Calculated properties

polar o-phase (Pca21) Hf$_{0.5}$Zr$_{0.5}$O$_{2}$ (111) film with 5 layers of metal ions and vacuum on both sides, P along c, Hf and Zr ordered on alternate planes, F substituted for 4 O per 45 Å² on each face, 2 F per O removed by LDA on r2SCAN+rVV10 geometries (remark: not checked against measurements) -> energy of the crystal that it was cut from relative to the bulk monoclinic (P21/c) phase 43.3 meV per cation, vacuum level at the polarization's positive face minus that at its negative face -0.61 eV
polar o-phase (Pca21) HfO$_{2}$ (001) film with 2 layers of metal ions and vacuum on both sides, uncapped film with its in-plane lattice relaxed, polar direction c, areas of the unrelaxed cut, sides named by that cut's polarization by r2SCAN+rVV10 (remark: not checked against measurements) -> energy of the crystal that it was cut from relative to the bulk monoclinic (P21/c) phase 44.8 meV per cation
substrate-free ZrO$_{2}$ film 5 cation layers thick, cut parallel to the (111) plane of the non-polar Pbcn crystal, 2 adsorbed H$_{2}$O per face per 48 Å² surface unit cell, indices based on a 5.0 × 5.6 × 5.2 Å unit cell by r2SCAN+rVV10 (remark: not checked against measurements) -> energy of the crystal that it was cut from relative to the bulk monoclinic (P21/c) phase 142.5 meV per cation